Crystal	Space group	System	Method	Remark	Result
α-quartz silicon dioxide	P3₂21, #154	complex formed by Si-site Al and O-site N, charge-state-specific ground-state geometry	DFT-HSE06	the supercell may bias an open shell's anisotropy; not checked against measurements	rate of change of formation energy with (001) in-plane biaxial tensile strain at charge 0 -66 meV/%; strain derivative of the defect formation energy for uniaxial stress along [100] (tensile strain positive), charge state 0, minimum over defect orientations -54 meV/%; maximum ∂E_form/∂ε over orientations, uniaxial tension along [100] with lateral relaxation, charge state 0 -3 meV/%
monoclinic hafnium dioxide	P2₁/c, #14	interstitial Ta, charge-state-specific ground-state geometry	DFT-r2SCAN	the supercell may bias an open shell's anisotropy; not checked against measurements	rate of change of formation energy with (001) in-plane biaxial tensile strain at charge 0 -248 meV/%; strain derivative of the defect formation energy under uniaxial tension along [100], charge state 0 -115 meV/%
beta-Ga2O3	C2/m	Be on Ga's site next to Fe on Ga's site, in its lowest form at each charge	DFT-r2SCAN	the supercell may bias an open shell's anisotropy; not checked against measurements	rate of change of formation energy with (001) in-plane biaxial tensile strain at charge 0 179 meV/%; strain derivative of the defect formation energy under uniaxial tension along [100], charge state 0 24 meV/%
monoclinic zirconium oxide	P2₁/c, #14	complex formed by O-site N and Zr-site Si, charge-state-specific ground-state geometry	DFT-r2SCAN	the supercell may bias an open shell's anisotropy; not checked against measurements	rate of change of the formation energy with equibiaxial tensile strain in (001), charge +2, Fermi level at the top of the valence band 63 meV/%; formation energy change per unit tensile strain under [100] uniaxial stress, q = +2, EF at the valence band maximum 63 meV/%
α-aluminium oxide	R-3c, #167	complex formed by Al-site Y and Al-site Zn, charge-state-specific ground-state geometry	DFT-r2SCAN	the supercell may bias an open shell's anisotropy; not checked against measurements	rate of change of the formation energy with equibiaxial tensile strain in (001), charge +1, Fermi level at the top of the valence band -460 meV/%; dE_f/dε for uniaxial stress ∥ [100] (ε > 0 in tension, q = +1, EF = E_VBM, min. over orientations) -176 meV/%; max ∂E_form/∂ε for [100] uniaxial stress, tension positive, maximum taken over orientations, charge state q = +1, εF = VBM -146 meV/%